Calculated properties

Compound	Symmetry	System	Functional	Base-10 logarithm of the fluorine tracer diffusion coefficient (or its upper limit) in the pristine crystal at 800 K from molecular dynamics using a DFT-corrected interatomic potential [cm²/s]	log σ_ion (or upper bound) for F in the ideal lattice at T = 800 K [log₁₀ of S/cm]	Activation energy of fluorine self-diffusion in the defect-free crystal from molecular dynamics with a DFT-corrected interatomic potential [eV]
BaHg2F6	I4/mmm	element: F, temperature: 800, vacancies: 0	PET-MAD corrected by r2SCAN+U, by classical dynamics	-4.90	0.56	0.30